ordered In₀.₂₅Ga₀.₆₂₅Al₀.₁₂₅P (P3m1), neutral interstitial lithium, cell size N_atoms = 48 | r2SCAN | largest shift of a host atom 0.113 Å
LiBaAlF₆ (P312), neutral interstitial neon, cell size N_atoms = 27 | r2SCAN | largest shift of a host atom 0.059 Å
CsTiO₆I (P312), neutral interstitial oxygen, cell size N_atoms = 27 | r2SCAN | largest shift of a host atom 0.428 Å
Zr₃IrN (Cmcm), neutral zirconium vacancy (14-fold site), cell size N_atoms = 30 | r2SCAN | largest shift of a host atom 0.157 Å
Ti₆NO₂ (P3̄1m), neutral interstitial boron, cell size N_atoms = 27 | r2SCAN | largest shift of a host atom 0.103 Å
ZrTa2AlC2 (P63/mmc), neutral O interstitial, 48-atom cell | r2SCAN | largest shift of a host atom 0.107 Å
Ba8RhPt3 (R-3m), neutral Ba interstitial, 24-atom cell | r2SCAN | largest shift of a host atom 0.376 Å
KNaWO₂F₄ (P4/nmm), neutral oxygen vacancy (site 1 of 2), cell size N_atoms = 36 | PBEsol | largest shift of a host atom 0.922 Å